With r2SCAN, we obtain for Mn31CrN32 (I4/mmm, tetragonal) a shear modulus of elasticity of 128 GPa and a Young modulus of 318 GPa. Calculations on BeZnGe2As4 (I-4, tetragonal) with r2SCAN yield a shear modulus of elasticity of 51 GPa and a Young modulus of 123 GPa. Calculations on ZnGa2GeN4 (Pmn21, orthorhombic) with r²SCAN+rVV10 yield a shear modulus of elasticity of 108 GPa and a Young modulus of 274 GPa. Calculations on Sc2Ni2Sn (P4/mbm, tetragonal) with r2SCAN yield a shear modulus of elasticity of 44 GPa and a Young modulus of 117 GPa. With r²SCAN+rVV10, we obtain for W2CuAl5 (P4/mmm, tetragonal) a shear modulus of elasticity of 119 GPa and a Young modulus of 290 GPa. Calculations on Sc5Tl4 (P63/mcm, hexagonal) with r²SCAN+rVV10 yield a shear modulus of elasticity of 40 GPa and a Young modulus of 102 GPa. Calculations on MgBe2Te3 (Cc, monoclinic) with r2SCAN yield a shear modulus of elasticity of 27 GPa and a Young modulus of 69 GPa. Calculations on GdOs2Al2B (P4/mmm) with r2SCAN yield a shear modulus of elasticity of 107 GPa and a Young modulus of 265 GPa.